compound  symmetry  method  result
V2O3(SO4)2  P21/c  DFT-r2SCAN  DOS effective mass m_d* of the conduction band 12 m_e; effective density of states for electrons at room temperature 1.1e+21 cm⁻³; ΔE to next CB 0.00 eV; m_h* 9.2 m_e; hole density-of-states effective mass 9.0 m_e; hole effective density of states (Nv) at room temperature 6.7e+20 cm⁻³
rhombohedral Rb2MnU3O12  No. 166  r2SCAN+U  DOS effective mass m_d* of the conduction band 6.3 m_e; effective density of states for electrons at room temperature 4e+20 cm⁻³; energy separation to the next conduction band of the same spin 0.02 eV; m_h* 3.3 m_e; hole density-of-states effective mass 7.5 m_e; hole effective density of states (Nv) at room temperature 5.2e+20 cm⁻³
tetragonal YCmV2O8  No. 119  DFT-r2SCAN  DOS effective mass m_d* of the conduction band 0.71 m_e; effective density of states for electrons at room temperature 1.5e+19 cm⁻³; energy separation to the next conduction band of the same spin 0.59 eV; energy separation to the opposite-spin conduction band minimum 0.10 eV; m_h* 12 m_e; hole density-of-states effective mass 15 m_e
monoclinic Ba2Mn(PO4)2  No. 14  r2SCAN+U  DOS effective mass m_d* of the conduction band 0.51 m_e; effective density of states for electrons at room temperature 9e+18 cm⁻³; energy separation to the next conduction band of the same spin 0.38 eV; hole density-of-states effective mass 14 m_e; hole effective density of states (Nv) at room temperature 1.4e+21 cm⁻³; energy offset ΔE to the next same-spin valence band 0.00 eV
hexagonal BaBe2(BO3)F3  No. 173  DFT-r2SCAN  DOS effective mass m_d* of the conduction band 0.63 m_e; effective density of states for electrons at room temperature 1.3e+19 cm⁻³; ΔE to next CB 0.87 eV; m_h* 5.0 m_e; hole density-of-states effective mass 8.2 m_e; hole effective density of states (Nv) at room temperature 5.9e+20 cm⁻³
C16H21BrO  P21  r2SCAN+rVV10  DOS effective mass m_d* of the conduction band 8.4 m_e; effective density of states for electrons at room temperature 6.1e+20 cm⁻³; ΔE to next CB 0.01 eV; m_h* 4.9 m_e; hole density-of-states effective mass 5.2 m_e; hole effective density of states (Nv) at room temperature 3e+20 cm⁻³
rhombohedral Rb2ZnGeCl6  No. 148  r2SCAN+rVV10  DOS effective mass m_d* of the conduction band 0.73 m_e; effective density of states for electrons at room temperature 1.6e+19 cm⁻³; ΔE to next CB 2.50 eV; m_h* 0.65 m_e; hole density-of-states effective mass 2.2 m_e; hole effective density of states (Nv) at room temperature 8.2e+19 cm⁻³
Na4CeNp3S8  R-3m  DFT-r2SCAN  DOS effective mass m_d* of the conduction band 0.57 m_e; effective density of states for electrons at room temperature 1.1e+19 cm⁻³; energy separation to the next conduction band of the same spin 0.00 eV; energy separation to the opposite-spin conduction band minimum 0.52 eV; hole density-of-states effective mass 18 m_e; hole effective density of states (Nv) at room temperature 1.9e+21 cm⁻³